First-principles data

At the B1WC level, TiNH (F-43m) (remark: without LO-TO splitting) shows a top optical phonon of 1152 cm⁻¹. According to MACE-MPA-0 (machine-learned potential), ZrFeRhGa (F-43m) (+1.5% biaxial strain in the (001) plane, other dimensions held) (remark: without LO-TO splitting) has a top optical phonon of 186 cm⁻¹. At the rVV10 level, BrHILa (#160) (at p = 2 GPa) (remark: without LO-TO splitting) shows a top optical phonon of 991 cm⁻¹. According to DFT (r2SCAN), MgScGe2 (P4/mmm) (remark: without LO-TO splitting) has a top optical phonon of 275 cm⁻¹. According to PET-OMat-S (machine-learned potential), Ca3Sn (Pm-3m) (remark: without LO-TO splitting) has a top optical phonon of 211 cm⁻¹. According to DFT (PBEsol), CeCuGe (P63/mmc) (+1.6% biaxial strain in the (0001) plane) (remark: without LO-TO splitting) has a top optical phonon of 222 cm⁻¹. At the PET-OMat-S (machine-learned potential) level, PdAu5 intermetallic (#65) (remark: without LO-TO splitting) shows a top optical phonon of 152 cm⁻¹. According to rVV10, orthorhombic germanium(II) sulfide (remark: without LO-TO splitting) has a top optical phonon of 308 cm⁻¹. According to r2SCAN+D3(BJ)-ATM, AgC4K3N4 (#161) (remark: without LO-TO splitting) has a top optical phonon of 2156 cm⁻¹. At the DFT (PBEsol) level, yttrium ruthenium aluminum silicide (YRu2AlSi) (#107) (remark: without LO-TO splitting) shows a top optical phonon of 409 cm⁻¹. At the hybrid DFT (HSE06) level, yttrium nickel zinc silicide (Y2NiZnSi2) (#25) (remark: without LO-TO splitting) shows a top optical phonon of 360 cm⁻¹. At the DFT (PBEsol) level, Ta2V2W3 intermetallic (#166) (remark: without LO-TO splitting) shows a top optical phonon of 273 cm⁻¹. At the hybrid DFT (HSE06) level, rock-salt magnesium selenide (#225) (remark: without LO-TO splitting) shows a top optical phonon of 183 cm⁻¹. At the DFT (r2SCAN) level, Ga5N2AsSb2 (R3m) (remark: without LO-TO splitting) shows a top optical phonon of 619 cm⁻¹. According to PET-OMat-S (machine-learned potential), LiRh2Ga (Fm-3m) (remark: without LO-TO splitting) has a top optical phonon of 425 cm⁻¹. According to DFT (PBEsol), Sc3Pd2Ni intermetallic (#123) (uniaxial strain ∥ [110]: -3%, transverse dimensions constant) (remark: without LO-TO splitting) has a top optical phonon of 255 cm⁻¹. According to Stillinger-Weber (force field), Cd3Hg2Zn3S8 (P3m1) (at 1.5 GPa) (remark: without LO-TO splitting) has a top optical phonon of 459 cm⁻¹. At the hybrid DFT (HSE06) level, indium gold antimonide (InAu2Sb) (#6) (-0.75% uniaxial strain parallel to [010]) (remark: doubtful: it relaxed to a cell whose proportions differ from the given one's by over 8%; without LO-TO splitting) shows a top optical phonon of 140 cm⁻¹. At the PET-MAD-S 1.6 (machine-learned potential) level, C15 TiCo2 (Fd-3m) (+3% biaxial strain in the (110) plane, other dimensions held) (remark: without LO-TO splitting) shows a top optical phonon of 354 cm⁻¹. According to hybrid DFT (HSE06), niobium hemicarbide (Nb2C) (#164) (+2.4% equibiaxial strain in (10-10)) (remark: without LO-TO splitting) has a top optical phonon of 654 cm⁻¹. At the DFT (PBEsol) level, barium iridium oxide (Ba2IrO3) (#71) (remark: without LO-TO splitting) shows a top optical phonon of 730 cm⁻¹. According to hybrid DFT (HSE06), SrCa2TeO6 (R-3) (remark: without LO-TO splitting) has a top optical phonon of 730 cm⁻¹. At the BEEF-vdW level, trizirconium tetranitride (Zr3N4) (#166) (remark: without LO-TO splitting) shows a top optical phonon of 656 cm⁻¹. According to HISS, tin iron germanide (SnFe3Ge2) (#191) (remark: without LO-TO splitting) has a top optical phonon of 305 cm⁻¹.